Rh$_{3}$Ir$_{2}$Cu (No. 123); r2SCAN; mean net atomic charge of Rh from Bader analysis: 0.00 e; mean net atomic charge of Ir from Bader analysis: -0.08 e; mean net atomic charge of Cu from Bader analysis: 0.16 e
Cs$_{2}$ZnCrS$_{4}$ (No. 70); r2SCAN+rVV10; mean net atomic charge of Cs from Bader analysis: 0.83 e; mean net atomic charge of Zn from Bader analysis: 0.88 e; mean net atomic charge of Cr from Bader analysis: 1.37 e; mean net atomic charge of S from Bader analysis: -0.98 e
C$_{8}$H$_{14}$N$_{6}$S$_{2}$Zn (No. 2); r2SCAN+rVV10; mean net atomic charge of Zn from Bader analysis: 1.07 e; mean net atomic charge of C from Bader analysis: 0.51 e; mean net atomic charge of N from Bader analysis: -0.97 e; mean net atomic charge of H from Bader analysis: 0.10 e; mean net atomic charge of S from Bader analysis: -0.38 e
Ca$_{3}$IrSn$_{3}$ (No. 12); r2SCAN; mean net atomic charge of Ca from Bader analysis: 1.38 e; mean net atomic charge of Ir from Bader analysis: -1.66 e; mean net atomic charge of Sn from Bader analysis: -0.82 e
PdPtB (No. 10); r2SCAN; mean net atomic charge of Pd from Bader analysis: 0.00 e; mean net atomic charge of Pt from Bader analysis: -0.34 e; mean net atomic charge of B from Bader analysis: 0.33 e
C$_{24}$H$_{22}$N$_{2}$O$_{22}$V$_{2}$ (No. 2); r2SCAN+rVV10; mean net atomic charge of N from Bader analysis: -1.35 e; mean net atomic charge of H from Bader analysis: 0.45 e; mean net atomic charge of V from Bader analysis: 1.98 e; mean net atomic charge of C from Bader analysis: 0.67 e; mean net atomic charge of O from Bader analysis: -1.24 e
Na3LiNp2S6 (C2/m); r2SCAN; mean net atomic charge of Na from Bader analysis: 0.87 e; mean net atomic charge of Li from Bader analysis: 0.92 e; mean net atomic charge of Np from Bader analysis: 2.05 e; mean net atomic charge of S from Bader analysis: -1.27 e
BaMnRhO$_{6}$ (No. 149); r2SCAN; mean net atomic charge of Ba from Bader analysis: 1.71 e; mean net atomic charge of Mn from Bader analysis: 2.01 e; mean net atomic charge of Rh from Bader analysis: 1.95 e; mean net atomic charge of O from Bader analysis: -0.94 e